First-principles data

the Li₂SiZn (0001) surface [P6₃/mmc] (8.1 Å film) was studied in r²SCAN+D3(BJ), where its work function equals 2.22 eV.
Cs₃F₆Ir [C2/m] was studied in DFT (r2SCAN), where its volume equals 21.6 Å³/atom.
SnGeS2Se2 [P21/m] was studied in r²SCAN+rVV10 (remark: doubtful), where its electron effective mass equals 0.37 m_e.
the CoSc₄ (101) surface [I4/m] (5.9 Å film) was studied in GAM, where its density of states within about 0.2 eV of the Fermi level equals 1.859 states/eV per atom.